Calculated properties

| Formula | Symmetry | Theory | Remark | ΔH_mix relative to Ag6InSb (I4/mmm) and Pd6InSb (I4/mmm) [meV atom⁻¹] |
|---|---|---|---|---|
| Ag4InPd2Sb | Immm | optB88-vdW | doubtful: it includes the strain energy of another functional's geometry | -47.95 |
| Ag3Pd3InSb | Imm2 | PET-OMAD-S (machine-learned potential) | doubtful: the cell and its end members may not have kept one structure | -65.82 |